First-principles data

| formula | system | theory | remark | result |
|---|---|---|---|---|
| a-InGaZnO (In:Ga:Zn = 2:3:1) | Ga atom (neighbours O at 1.82, 1.89 and 1.91 Å; H at 1.57 Å; nearest metal In at 2.96 Å; 1.57 Å from the defect) at an O vacancy holding one H (charge -1; as H on metal; the missing O was bonded to 2 In, 1 Ga and 1 Zn; nearest metals In at 2.1 Å, Zn at 2.1 Å, Ga at 2.3 Å, In at 2.9 Å and Ga at 3.4 Å) | LAK ΔSCF on r²SCAN geometries | not checked against measurements; a learned potential made the glass; it may ionize in a larger cell; metals trap two of the electrons, and in HSE06 such forms are almost never as stable as charge +1; without the cell's charged background, about 0.2 eV higher per unit of positive charge | ΔBE(Ga 2p) relative to the Ga mean in the defect-free film -0.35 eV |
| SiO2/GaN structure with polar interfaces | Ga atom (bonded to 2 N at 2.18 to 2.21 Å with an angle of 94°; 2.6 Å from the defect's centre; 0.2 Å into the GaN from the interface at the Ga face (0001) of GaN) at an N vacancy with added O (charge -1; 1.4 Å into the GaN from the interface at the Ga face (0001) of GaN) in a stack | r²SCAN ΔSCF on HSE06 geometries | atoms' shifts narrowly missed their lab check; one small model of the interface | Ga 2p core-level shift relative to the mean binding energy inside defect-free GaN -1.20 eV |
| amorphous Ga2O3 | Ga atom (with a share of the trapped electrons; neighbours O at 1.93, 1.96, 1.98 and 1.98 Å; nearest metal Ga at 2.53 Å; 1.55 Å from the defect) at an O vacancy (charge 0; the missing O was bonded to 3 Ga; nearest metals Ga at 1.4 Å, Ga at 1.5 Å, Ga at 2.3 Å, Ga at 3.3 Å and Ga at 3.3 Å) | HSE06 ΔSCF on r²SCAN geometries | not checked against measurements; a learned potential made the glass | ΔBE(Ga 2p) relative to the Ga mean in the defect-free film -0.32 eV |
| amorphous ternary oxide containing gallium and zinc in a mole ratio of 2 to 1 | Ga atom (neighbours O at 1.83, 1.85, 1.87 and 1.87 Å; nearest metal Ga at 2.88 Å), non-defective cell, melt-quench realization 4 | r²SCAN ΔSCF | not checked against measurements; a learned potential made the glass | ΔBE(Ga 2p) relative to the Ga mean in the defect-free film 0.30 eV |
| amorphous ternary oxide containing gallium and zinc in a mole ratio of 5 to 1 | Ga atom (neighbours O at 1.85, 1.90 and 1.92 Å; H at 1.53 Å; nearest metal Zn at 2.90 Å; 1.53 Å from the defect) at an O vacancy holding two H (charge +2; as one H on metal and a hydroxyl; the missing O was bonded to 3 Ga; nearest metals Ga at 1.6 Å, Ga at 2.6 Å, Ga at 3.0 Å, Ga at 3.3 Å and Ga at 3.3 Å) | LAK ΔSCF on r²SCAN geometries | not checked against measurements; a learned potential made the glass; without the cell's charged background, about 0.2 eV higher per unit of positive charge | ΔBE(Ga 2p) relative to the Ga mean in the defect-free film 0.19 eV |
| amorphous In-Ga-Zn oxide (In:Ga:Zn = 1:4:1) | Ga atom (neighbours O at 1.83, 1.83, 1.85 and 1.89 Å; nearest metal Zn at 2.96 Å), defect-free, quenched sample 4 | HSE06 ΔSCF on r²SCAN geometries | not checked against measurements; a learned potential made the glass | ΔBE(Ga 2p) relative to the Ga mean in the defect-free film -0.37 eV |
| Al2O3 on GaN(0001) | Ga atom (bonded to 4 N at 1.92 to 2.10 Å; 4.6 Å from the defect's centre; 1.5 Å into the GaN from the interface at the Ga face (0001) of GaN) at a Ga vacancy (charge -3; 6.1 Å into the GaN from the interface at the Ga face (0001) of GaN) in a stack | HSE06 ΔSCF | atoms' shifts narrowly missed their lab check; one small model of the interface; the glass has partly ordered | Ga 2p core-level shift relative to the mean binding energy inside defect-free GaN -0.76 eV |
| zinc-blende GaP | Sb replacing Ga, charge 0, atom: Ga with 4 P at 2.36 to 2.39 Å, 4.1 Å from the defect | HSE06 ΔSCF on r²SCAN geometries | such values missed their lab check, which had only other elements; one k-point can split like atoms by about 0.3 eV | binding-energy shift of the Ga 2p photoemission peak from its position in the defect-free material 0.12 eV |
| a-InGaZnO (In:Ga:Zn = 1:1:4) | Ga atom (neighbours O at 1.83, 1.84 and 1.86 Å; H at 1.65 Å; nearest metal Zn at 3.08 Å; 1.65 Å from the defect) at an O vacancy holding one H (charge +1; as H on metal; the missing O was bonded to 1 Ga and 2 Zn; nearest metals Ga at 1.8 Å, Zn at 2.1 Å, Zn at 2.8 Å, Zn at 3.2 Å and Zn at 3.3 Å) | HSE06 ΔSCF on r²SCAN geometries | not checked against measurements; a learned potential made the glass; without the cell's charged background, about 0.2 eV higher per unit of positive charge | ΔBE(Ga 2p) relative to the Ga mean in the defect-free film 0.65 eV |